We ran r²SCAN on CoAgCu in C2/m, monoclinic and found that its N(E) within ~0.4 eV of E_F is 0.567 states/eV per atom, its spin polarization near E_F is -52.24 % and its maximum local spin moment is 1.977 μ_B. We ran GGA-PBEsol on a neutral phosphorus vacancy defect (site 2 of 4) in MnCoP6 in C2/m, monoclinic (32-atom cell) and found that its N(E) within ~0.4 eV of E_F is 0.454 states/eV per atom, its spin polarization near E_F is -50.21 %, its net magnetic moment of the simulation cell (spin only) is 4.676 μ_B and its maximum local spin moment is 1.327 μ_B. When neutral aluminum on the copper site (next to 4 Al, 1 Cu and 3 Ni) in Ni3Cu3Al2 in R3m, rhombohedral (32-atom cell) is calculated with MS-PBEl, the N(E) within ~0.4 eV of E_F is 0.493 states/eV per atom. We ran GGA-PBEsol on Ca2Ir4InGe3 in P-4m2 and found that its N(E) within ~0.4 eV of E_F is 0.425 states/eV per atom, its G_Hill is 40.67 GPa, its E_Hill is 111.4 GPa, its C11 is 183.6 GPa, its C12 is 107.6 GPa and its C13 is 123.1 GPa. We ran DFT-LDA on a neutral V vacancy in VIr7 in Fm-3m (32-atom cell) and found that its N(E) within ~0.4 eV of E_F is 0.871 states/eV per atom. We ran DFT-LDA on NbS in P-3m1 and found that its N(E) within ~0.4 eV of E_F is 0.625 states/eV per atom. When Ca3Ta3WN7Cl in R3m, rhombohedral (far pair) is calculated with HISS, the N(E) within ~0.4 eV of E_F is 0.173 states/eV per atom. When In3Au2P5 in C2/m, monoclinic is calculated with PBEsol+D3(BJ), the N(E) within ~0.4 eV of E_F is 0.460 states/eV per atom. When MgIrLi2 in Fmmm, orthorhombic is calculated with r2SCAN+rVV10, the N(E) within ~0.4 eV of E_F is 0.414 states/eV per atom. When substitutional silver on the copper site (site 1 of 2) in SrCu3 in R-3m, rhombohedral (8.33% Ag) is calculated with r²SCAN, the N(E) within ~0.4 eV of E_F is 0.366 states/eV per atom. When substitutional selenium on the sulfur site (next to 4 Ba and 2 La) in Ba5La3S8 in R-3m, rhombohedral (1 in 16) is calculated with HSEsol, the N(E) within ~0.4 eV of E_F is 0.269 states/eV per atom. When a neutral Hf interstitial in Hf4SiN2 in Cmcm (42-atom cell) is calculated with r²SCAN, the N(E) within ~0.4 eV of E_F is 0.347 states/eV per atom. When Ti2Mo8Ge3Si3 in P1 is calculated with DFT-LDA, the N(E) within ~0.4 eV of E_F is 0.587 states/eV per atom. We ran GGA-PBEsol on a neutral carbon vacancy defect (next to 6 Sc) in Sc3BC3 in P4/mmm, tetragonal (28-atom cell) and found that its N(E) within ~0.4 eV of E_F is 0.364 states/eV per atom. When substitutional tin on the bismuth site in Y2BiO2 in I4/mmm, tetragonal (1 in 5) is calculated with vdW-DF3-opt2, the N(E) within ~0.4 eV of E_F is 0.158 states/eV per atom. We ran GGA-PBEsol on a neutral barium vacancy defect (site 1 of 2) in Ba3Sc2ZrO9 in P-3m1, trigonal (30-atom cell) and found that its N(E) within ~0.4 eV of E_F is 0.965 states/eV per atom.